DFT results

At the DFT (PBE) level, a neutral Pb vacancy in Li3Pb (Fm-3m) (32-atom cell) shows a density of states within about 0.4 eV of the Fermi energy of 0.331 states/eV per atom. According to revTPSS, C15 HfV2 (Fd-3m) has a density of states within about 0.4 eV of the Fermi energy of 2.000 states/eV per atom. According to DFT (r2SCAN), P-site Ge in BaAl2P2 (P6_3/mmc) (Ge doping level: 25%) has a density of states within about 0.4 eV of the Fermi energy of 0.254 states/eV per atom. At the DFT (r2SCAN) level, a neutral N-site vacancy (site 1 of 2) in Zr4CN3 (Pmmm) (supercell of 32 atoms) shows a density of states within about 0.4 eV of the Fermi energy of 0.312 states/eV per atom.